Q: What does B2GP-PLYP-D3(BJ)//ωB97X-D3(BJ) give for the gas-phase dissociative electron attachment e⁻ + SnPhCl3 → SnPhCl2⁻ + Cl (remark: not checked against measurements)?
A: The thermochemical reaction threshold ΔE(0 K) is 0.38 eV.

Q: What does B2GP-PLYP-D3(BJ)//ωB97X-D3(BJ) give for the gas-phase electron-impact dissociative ionization RhO(OH) + e⁻ → OH⁺ + RhO + 2e⁻ (remark: not checked against measurements)?
A: The thermochemical reaction threshold ΔE(0 K) is 15.99 eV.

Q: What does r2SCAN-D4//ωB97X-D3(BJ) give for the gas-phase dissociative electron attachment e⁻ + AlMe(hfac) → Al(hfac) + CH3⁻ (hfac: hexafluoroacetylacetonato) (remark: not checked against measurements)?
A: The thermochemical reaction threshold ΔE(0 K) is 3.24 eV.

Q: What does PBE0-D3(BJ)//ωB97X-D3(BJ) give for the gas-phase dissociative ionization e⁻ + BMe(NMe2) → B(NMe2)⁺ + CH3 + 2 e⁻ (remark: not checked against measurements)?
A: The thermochemical reaction threshold ΔE(0 K) is 11.31 eV.

Q: What does PBE0-D3(BJ)//ωB97X-D3(BJ) give for the gas-phase ion-pair formation e⁻ + tBuCOOH → (CH3)2CC(O)OH⁺ (rearranged) + CH3⁻ + e⁻ (parent molecule: pivalic acid) (remark: not checked against measurements)?
A: The thermochemical reaction threshold ΔE(0 K) is 10.38 eV.

Task: estimate the PBE0-D3(BJ)//ωB97X-D3(BJ) result for the gas-phase dissociative ionization e⁻ + CrO2Cl → CrO2⁺ + Cl + 2 e⁻ (remark: not checked against measurements; the double hybrid and the other functionals disagree).
Answer: thermochemical reaction threshold ΔE(0 K) 13.42 eV

Q: What does B2GP-PLYP-D3(BJ)//ωB97X-D3(BJ) give for the gas-phase dissociative electron attachment e⁻ + RhCp(NH3) → Rh(NH3) + Cp⁻ (remark: not checked against measurements)?
A: The thermochemical reaction threshold ΔE(0 K) is 1.61 eV.

Task: estimate the B2GP-PLYP-D3(BJ)//ωB97X-D3(BJ) result for the dissociative attachment process e + ReO3Br → O + ReO2Br⁻ in the gas phase (remark: not checked against measurements).
Answer: thermochemical reaction threshold ΔE(0 K) 3.85 eV

Task: estimate the r2SCAN-D4//ωB97X-D3(BJ) result for the gas-phase dissociative ionization e⁻ + SiMeF → SiMe + F⁺ + 2 e⁻ (remark: not checked against measurements).
Answer: thermochemical reaction threshold ΔE(0 K) 23.73 eV

Q: What does CCSD(T)//ωB97X-D3(BJ) give for the gas-phase dissociative ionization e⁻ + V(vinyl)Cl3 → VCl3 + C2H3⁺ + 2 e⁻ (remark: not checked against measurements; some of this molecule's thresholds have a large triples correction)?
A: The thermochemical reaction threshold ΔE(0 K) is 10.95 eV.

Q: What does B2GP-PLYP-D3(BJ)//ωB97X-D3(BJ) give for the polar dissociation of an isolated TiF(NH3) molecule to Ti(NH3)⁺ and F⁻ by electron impact (remark: not checked against measurements; a ground state's spin is unsure)?
A: The thermochemical reaction threshold ΔE(0 K) is 7.99 eV.

Q: What does CCSD(T)//ωB97X-D3(BJ) give for the gas-phase ion-pair formation e⁻ + EtCOOH → CH2C(O)OH⁻ + CH3⁺ + e⁻ (parent molecule: propionic acid) (remark: not checked against measurements)?
A: The thermochemical reaction threshold ΔE(0 K) is 11.72 eV.

Task: estimate the PBE0-D3(BJ)//ωB97X-D3(BJ) result for the gas-phase dissociative electron attachment e⁻ + CuCp(NMe3) → Cu(NMe3)⁻ (as loosely held pieces) + Cp (remark: not checked against measurements).
Answer: thermochemical reaction threshold ΔE(0 K) 2.43 eV

Q: What does CCSD(T)//ωB97X-D3(BJ) give for dissociative electron capture by gaseous SiCl3(OH) to form the SiCl3⁻ anion and neutral OH (remark: not checked against measurements)?
A: The thermochemical reaction threshold ΔE(0 K) is 2.67 eV.

Q: What does B2GP-PLYP-D3(BJ)//ωB97X-D3(BJ) give for the gas-phase ion-pair formation e⁻ + AsOCl3 → AsCl3⁺ + O⁻ + e⁻ (remark: not checked against measurements)?
A: The thermochemical reaction threshold ΔE(0 K) is 11.92 eV.

Q: What does B2GP-PLYP-D3(BJ)//ωB97X-D3(BJ) give for electron-impact production of H⁺ from gaseous RhH with neutral Rh and 2 free electrons in the final state (remark: not checked against measurements; a ground state's spin is unsure; an atom's spin-orbit lowering may be too small)?
A: The thermochemical reaction threshold ΔE(0 K) is 16.34 eV.